First-principles data

RPBE ΔSCF on r²SCAN+rVV10 geometries gives an O atom (bonded to S) of intact adsorbed MeSO3H on adsorbate-free W (110) facet (θ = 0.88 nm⁻²) (remark: its lab check passed, but had no case like this; at best metastable, as a reacted form is lower; a charge-transfer final state, so the main line may lie higher) an O 1s BE (vs. EF, one-point calibration to experiment) of 532.51 eV.

LAK on r²SCAN geometries gives an O atom (bonded to 4 In; 3.26 Å from the defect) at interstitial H (charge -1; as H on metal; nearest metals In at 1.8 Å, Zn at 2.7 Å, In at 2.9 Å, In at 3.3 Å and Ga at 3.3 Å) in amorphous oxide with a metal composition of In:Ga:Zn = 10:1:1 (remark: such values missed their lab check; a learned potential made the glass; the structure isn't a minimum in HSE06; usually not the lowest form at this charge) a ¹⁷O C_Q of 2.21 MHz.

PBEsol ΔSCF on HSE06 geometries predicts that an O atom (bonded to 2 Si at 1.64 to 1.65 Å with an angle of 157°; 2.6 Å from the defect's centre; 2.2 Å into the amorphous SiO2 from the interface) at an O vacancy (charge 0; 3.0 Å into the amorphous SiO2 from the interface) in a stack of SiO2 on Si0.5Ge0.5(001) strained to Si (remark: atoms' shifts narrowly missed their lab check; one small model of the interface; the alloy is an ordered stand-in) has an O 1s CLS vs. mean BE inside defect-free a-SiO2 of -0.43 eV, an O 1s ΔBE (initial-state part, ref. mean BE inside a-SiO2 without the defect) of 0.12 eV and a final-state relaxation component of the oxygen 1s photoemission shift from the average line inside the amorphous SiO2 before the defect is introduced of -0.55 eV.

ωB97M-V//r²SCAN+rVV10 with a CCSD(T) cluster correction gives the etch step (*N)SiF3 + HF(g) + H2O(g) → *NH + H2O(g) + SiF4(g) (HF breaking the last Si-N back bond, with H2O as the proton's relay; once the site has reacted with 2 HF; the site also has a dative bond) on β-Si3N4(0001) with 6.0 NH2 and 6.0 NH per nm² (1.50 nm² cell) (remark: not checked against measurements; a proton is already shared or passed in the adsorbed state; the reference surface relaxed to a lower form) an E_ads of both molecules together before reaction (negative if bound) of -1.23 eV.

r²SCAN on HSE06 geometries predicts that a vanadium-on-Si substitution complexed with a Sc-on-Si substitution in 4H-silicon carbide [P6_3mc, No. 186] (4H polytype, charge +1, spin 1/2, on the quasi-cubic site of Si and the quasi-cubic site of Si, about C1 symmetry, nucleus: Si with 4 C at 1.86 to 1.88 Å, 1.86 Å from the atom with the most spin, mean of 2 alike) has a N↑ − N↓ in the atom's Voronoi cell of 0.001 electrons.

binary-encounter-Bethe (BEB) theory on Hartree-Fock orbitals with an ωB97M-V threshold gives gaseous AsCl2(NiPr2) (name: dichloro(diisopropylamino)arsine) (remark: not checked against measurements) an electron energy at which the ionization cross section peaks of 74 eV.

RPBE//rev-vdW-DF2 gives the decomposition of surface-bound SiH3CH3 to surface-bound SiH2CH3 and H on Si-terminated PtSi(011) (b < a < c) bearing an F precoverage of 5.1 per nm² (1.58 nm² surface supercell) (remark: any barrier to entering the layer is left out) an apparent activation barrier, referenced to the gas-phase reactant of 0.82 eV.

DD-r²SCAN predicts that Ir on Zr's site in monoclinic ZrO2 [P21/c] (net spin 3 μB at charge +2 and 2 μB at charge +1) (remark: the spin is unsure; such values missed their lab check) has an Eem for electron capture at q = +2 (vertical, if radiative) of 3.70 eV and a vertical electron photoionization energy of the defect in charge state +1 of 5.43 eV.

r2SCAN gives an O atom (bonded to 1 In and 3 Zn; 2.91 Å from the defect) at an O vacancy (charge +2; the missing O was bonded to 3 In and 1 Zn; nearest metals In at 2.2 Å, Zn at 2.2 Å, In at 2.5 Å, In at 2.5 Å and Zn at 3.2 Å) in amorphous indium-zinc oxide (1:2 In:Zn) (remark: such values missed their lab check; a learned potential made the glass; includes a lasting rearrangement of the glass) a ¹⁷O C_Q of 3.58 MHz and an EFG asymmetry parameter η of 0.25.

r²SCAN+rVV10 predicts that (La, P)-codoped t-Hf0.5Zr0.5O2 (P42/nmc) with dopants on 9.38% and 9.38% of cation sites, respectively (fully relaxed Hf13Zr13La3P3O64 supercell, one special quasi-random structure) (remark: the tetragonal cell is distorted, and is tetragonal only on average) has a P effective coordination number of 4.0, a d_mean(P), bond length of 1.562 Å, an O effective coordination number of 2.7 and a d_mean(O), bond length of 2.021 Å.

HSE06 gives a Ti-on-Hf substitution in hafnium silicate [I4_1/amd, No. 141] (charge -1, spin 1/2, about D2d symmetry, nucleus: O with 1 Si at 1.61 Å, 1 Hf at 2.08 Å and 1 Ti at 2.27 Å, 2.27 Å from the atom with the most spin, mean of 4 alike) a ¹⁷O isotropic hyperfine coupling constant of 1.89 MHz, an axial component of the ¹⁷O hyperfine tensor, (A∥ − A_iso)/2 of -0.40 MHz, a ¹⁷O quadrupolar coupling constant CQ of -2.93 MHz, an EFG asymmetry parameter η of 0.75, a N↑ − N↓ in the atom's Voronoi cell of -0.001 electrons and a l = 1 component of the spin population in the atom's PAW sphere of -0.004 electrons.

r²SCAN+rVV10 predicts that single O atom on free-standing h-BN (monolayer), divacancy (at the landing position) has a maximum magnitude of an atomic moment opposed to the main moment, PAW-sphere integrated of 0.62 Bohr magnetons and a m_max in the PAW sphere of 0.62 Bohr magnetons.

rev-vdW-DF2 on r²SCAN+rVV10 geometries gives the reaction Ge-O + NH3 → Ge-NH2 + H-O of one molecule with one Ge-O bond in amorphous GeO2 (mean over 3 typical bonds) (remark: barely checked against measurements; a learned potential made the glass; probably about 0.2 eV too low, to judge by coupled cluster on molecules; at some sites the attacked bond doesn't fully break; a higher saddle may lie on the way; at some sites it includes a lasting rearrangement of the glass; at some sites a higher saddle may lie on the way) an ETS (vs. free gas + empty glass) of 0.81 eV.

rev-vdW-DF2 gives N* on Rh(111) in the presence of 1.9 adsorbed MeCp per nm² (1.57 nm² surface supercell) (remark: this method missed its lab check on clean surfaces; the clean surface's cell may differ in width) a coverage-induced change in adsorption energy from the clean surface (positive if weaker) of 0.00 eV.

RPBE ΔSCF on r²SCAN+rVV10 geometries gives an O atom (bonded to O, and to Co of the surface; one of 2 alike) of intact adsorbed O3 on adsorbate-free Co (0001) facet (θ = 1.19 nm⁻²) (remark: not checked against measurements; at best metastable, as a reacted form is lower) an O 1s XPS BE shift (ref. O bonded to O in O3 gas, adsorbate-free surface WF added) of -6.17 eV.

RPBE gives zirconium trialuminide [I4/mmm, No. 139] (DO₂₃, stretched along [100] with transverse and shear stresses relaxed) (remark: past the first instability in r2SCAN) a true tensile stress at 12.5% strain of 16.3 GPa, a true tensile stress at 15% strain of 17.7 GPa, a true tensile stress at 17.5% strain of 18.5 GPa, a true tensile stress at 20% strain of 18.8 GPa and a true tensile stress at 20.6% strain of 18.7 GPa.

r2SCAN predicts that C on N's site next to Li on Al's site in wurtzite AlN [P63mc] (charge -2, C3v symmetry, atom: the defect's C, with 3 Al and 1 Li as neighbours) has a largest wavenumber from the one-atom partial Hessian (rest of the lattice frozen) of 774 cm⁻¹, an Einstein wavenumber along the intermediate principal axis (all other atoms fixed) of 771 cm⁻¹ and an Einstein wavenumber along the softest principal axis (all other atoms fixed) of 477 cm⁻¹.

optB88-vdW//rev-vdW-DF2 gives the reaction Sc(Me-amd)Cp2* → Sc(cyclo[CCHCHCHCH])(Me-amd)(Cp)* + H* on Al/Sc-terminated Al3Sc(111) precovered with 15.3 Al per nm² (2.03 nm² cell, Me-amd: N,N'-dimethylacetamidinate) (remark: the same calculation in rev-vdW-DF2 missed its lab check on clean surfaces' barriers; the surface itself rearranges; the layer rearranges into a higher form than its reference, and a lower one may exist; the barrier may be too low, as DFT didn't follow the whole path; only an estimate, as no saddle converged) an ETS − EIS, with the adsorbed reactant as initial state of 0.73 eV and an apparent activation barrier, referenced to the gas-phase reactant of -0.48 eV.

r2SCAN gives H_i defect in amorphous In-Al-Zn oxide, cation ratio In:Al:Zn = 3:1:2 (H bound to Zn/In at 1.71/1.82 Å, q = -1, no O closer to H than the one at 2.51 Å) (remark: a learned potential made the glass; this method's wavenumbers just missed their lab check) a top harmonic frequency among the H vibrations of 1579 cm⁻¹ and a H Bader charge of -0.42 e.

ωB97M-V/C-PCM//B3LYP-D4 predicts that the wet-chemical oxidation of the Si-H bond of Si(OH)3-H by H2O2 with added NH3 in aqueous solution (3 extra explicit H2O, preassociated etchant at 1 mol/L, multistep oxidation) (remark: this method missed its lab check) has a relative Gibbs energy of the pre-reactive complex (25 °C, separated reactants as zero) of 15.6 kJ/mol, a relative Gibbs energy of TS1 (Si-O formation, 25 °C, separated reactants taken as zero) of 51.5 kJ/mol, a relative Gibbs energy of the intermediate adduct (25 °C, separated reactants taken as zero) of 33.2 kJ/mol and a Gibbs energy ΔG of the post-reactive complex relative to the reactants at infinite separation (25 °C) of -416.5 kJ/mol.

PBEsol on rescaled r²SCAN geometries gives cleavage through a sheet of Al on Ga sites in the (10-10) plane of gallium nitride [P6_3mc, No. 186] (wurtzite phase, Al areal density 1.51 nm⁻², i.e. 1 per 4 in-plane primitive cells, no net charge, cleavage between atomic layers separated by 1.84 Å, mixed Ga/N termination on each side) (remark: not checked against measurements) a change in relaxed work of separation per Al atom (bulk-to-surface segregation energy, negative if embrittling) of -0.08 eV, a change in relaxed work of separation ΔW_sep/W_sep,0 relative to the pure crystal of -0.5 % and a Griffith work of fracture after relaxation (both fracture surfaces together) of 3.53 J/m2.

binary-encounter-Bethe (BEB) theory on G0W0 levels//ωB97X-D3(BJ) predicts that gaseous SiH3(OiPr) (name: isopropoxysilane) (remark: not checked against measurements) has an electron energy at which the ionization cross section peaks of 74 eV.

r2SCAN predicts that P on Ge's site in zinc-blende SiGe [F-43m] (an ordered alloy, charge +1, Td symmetry, local vibrational mode: the highest of 2, 3-fold degenerate) has a fraction of the mode's kinetic energy localized on the defect's P atom of 0.17, a largest single-atom fractional contribution to the mode kinetic energy among the 4 Si neighbors 2.36 Å away from the P of the defect of 0.09, a fraction of the mode's kinetic energy on a Si atom 2.36 Å from the defect's P atom (2nd largest fraction among 4 such atoms) of 0.09, a 3rd largest fractional contribution to the mode kinetic energy among the 4 Si neighbors 2.36 Å away from the P of the defect of 0.09 and a squared amplitude of the normalized mass-weighted eigenvector on a Si atom 2.36 Å from the defect P, 4th largest of 4 such values of 0.08.

ωB97M-V//ωB97X-D3(BJ) predicts that the vapor-phase conversion of RhF6 to Rh(N(CH3)2)F5 by protonolysis with HN(CH3)2 (byproduct HF) (remark: this method missed its lab check on activation energies) has a quartet-path enthalpy barrier at 298 K measured from the separated reactants of -139.5 kJ/mol.

r2SCAN gives an O atom (bonded to 4 In; 3.06 Å from the defect) at an O vacancy holding two H (charge +2; as one H on metal and a hydroxyl; the missing O was bonded to 3 In; nearest metals In at 2.2 Å, In at 2.3 Å, In at 2.4 Å, In at 3.2 Å and In at 3.2 Å) in amorphous In2O3 (a-In2O3) (remark: such values missed their lab check; a learned potential made the glass) a ¹⁷O C_Q of -0.72 MHz and an EFG asymmetry parameter η of 0.79.

r²SCAN+rVV10 gives the reaction S-S + H2O → S-OH + H-S of one molecule with one S-S bond in amorphous GeS2 (at one 2.05 Å bond picked as typical, with the attacked S bonded to 1 S and 1 Ge, and the leaving S to 1 S and 1 Ge at an angle of 101° to the bond, at the transition state) (remark: a learned potential made the glass; the highest of 2 saddles) a wavenumber of the imaginary mode with the remaining glass immobilised of 584 cm⁻¹, a separation between the attacked S and the departing S of 2.07 Å, a distance from the molecule-derived O to the attacked S site of 2.11 Å, a d(O_molecule–H_transferred) of 1.89 Å and a distance between the leaving-group sulfur and the transferring hydrogen of 1.40 Å.

r2SCAN predicts that a F-on-O substitution in ordered Hf0.5Zr0.5O2 [Pc, No. 7] (polar o-phase, alternating Hf/Zr (001) layers, q = -1, 3-coordinate O site, defect point group C1) has a mean separation of the defect's fluorine atom from 2 neighbouring zirconium atoms of 2.228 Å and a total spin moment m_spin of 0 Bohr magnetons.

HSE06 gives a Ga vacancy near the interface of SiO2 on the polar faces of GaN (3.3 Å into the GaN from interface 1, the Ga face, (0001), of GaN against SiO2, at a site bonded to 4 N) (remark: one site in one model; the defect moves or rebonds away from this site) a net spin polarization N↑ − N↓ in charge state +4 of 1 Bohr magnetons, a shortest N···N separation across the vacancy, charge state +4 of 1.11 Å and a peak single-atom spin from Hirshfeld population analysis, on N, in the +4 charge state of 0.79 Bohr magnetons.

PBEsol predicts that the band of the bend of OH bonded to two Hf (the highest in wavenumber of 3 such; 2 modes per cell) at the reacting site before the step O-H* + HfCp2Cl2 → O-Hf(C5H5)2Cl* + HCl on hydroxylated m-HfO2(-111) surface (OH coverage: 2.3 nm⁻² terminal, 2.3 nm⁻² bridging) (1.3 nm² supercell) (remark: not checked against measurements; other bonds also changed, which the equation doesn't show) has an IR band intensity per simulation cell (electric field along the surface normal) of 8.1 km/mol.

HSE06 ΔSCF gives an N atom (bonded to 3 Si at 1.74 to 1.78 Å; 4.3 Å from the defect's centre; 4.5 Å into the amorphous Si3N4 from the interface) at an N vacancy (charge +1; 1.6 Å into the amorphous Si3N4 from the interface) in a stack of Si3N4/Si(001) interface (remark: atoms' shifts narrowly missed their lab check; one small model of the interface) a N 1s CLS vs. mean BE inside defect-free a-Si3N4 of 0.37 eV.

LAK with a full core hole on r²SCAN geometries gives an O atom (neighbours Ga at 1.92 Å (which has 4 O), In at 2.05 Å (5 O), In at 2.14 Å (6 O)) in amorphous indium-gallium oxide (1:2 In:Ga) (defect-free, melt-quenched sample 2, broadened by 1 eV, energy scale aligned to the experimental peak of ZnO) (remark: such values missed their lab check; a learned potential made the glass) a leading-edge position of the O K-edge XAS at σ_abs = 0.25 Mb of 531.31 eV, a center of gravity of the O K-edge absorption from 528 to 548 eV of 538.63 eV, an O K-edge XAS peak position (1st of 3 peaks) of 534.2 eV, an O K-edge NEXAFS peak energy (2nd peak out of 3) of 539.4 eV and an energy of the 3rd of 3 peaks in the O K-edge XAS spectrum of 544.6 eV.

r2SCAN predicts that a Ga atom (with a share of the trapped electrons; neighbours O at 1.90, 1.99, 2.02 and 2.04 Å; nearest metal In at 2.85 Å; 1.82 Å from the defect) at an O vacancy (charge 0; the missing O was bonded to 1 In and 2 Ga; nearest metals In at 1.4 Å, Ga at 1.8 Å, Ga at 2.3 Å, In at 3.5 Å and In at 3.5 Å) in amorphous In-Ga-Zn oxide (In:Ga:Zn = 3:1:1) (remark: such values missed their lab check; a learned potential made the glass; it may ionize in a larger cell) has a C_Q(⁷¹Ga) of 14.7 MHz and an EFG asymmetry parameter η of 0.67.